Simulation summary

At the r2SCAN+SOC level, a neutral Ti-on-vanadium antisite (site 2 of 2) in V2Ti2MoC5 (R3m) (40-atom cell) (remark: doubtful: the cells may differ in a second way, such as a distortion that only some of them made, so their differences needn't come from the stated change) shows a density of states within about 0.4 eV of the Fermi level of 0.361 states/eV per atom. According to r²SCAN, a (1 1 0)-oriented MgHfZrPd surface (P4mm) (11.5 Å film) has a mean distance to the nearest neighbour of 2.814 Å, a distance between the film's outermost nuclei of 9.406 Å and a shortest distance between two atoms of 2.688 Å. According to r²SCAN, a (11-20)-oriented CaRuGa2 surface (R-3m) (10.5 Å film) has a density of states within about 0.2 eV of the Fermi level of 0.481 states/eV per atom. According to r²SCAN, a (0 1 0)-oriented AgMnO2 surface (C2/m) (8.6 Å film) (remark: not the ground state) has an ionization potential of 4.25 eV. At the PBEsol level, a (1 1 0)-oriented MgZnS2 surface (I-42d) (5.9 Å film) shows a surface energy of 0.60 J/m2. According to PBEsol, a neutral interstitial C atom in Mo7Ag (P4/mmm) (32-atom cell, Mo-rich) has a formation energy of 0.83 eV. At the LDA level, P replacing Si (site 5 of 5) in Sn6Si5C (Cm) (1 in 15) shows a density of states within about 0.4 eV of the Fermi level of 0.186 states/eV per atom. According to HSE06, the (110) surface of Mg2IrZn2 (C2/c) (8.5 Å film) has a calculated band gap of 0.00 eV. According to SevenNet-l3i5 (machine-learned potential), the (100) surface of La2OSe2 (Cmc21) (6.2 Å film) has a surface energy of 0.77 J/m2. At the BLYP level, a (0 1 0)-oriented SrSn2Te3 surface (Immm) (9.6 Å film) (remark: doubtful: it includes the strain energy of another functional's geometry) shows a surface energy of 0.12 J/m2. At the HISS level, a (100) slab of AgZnVO4 (about 8 Å thick, with S for the outermost O) shows an ionization potential of 7.52 eV. According to PBEsol, CsCaHCl2 (P4/mmm) has a bulk modulus of 27 GPa.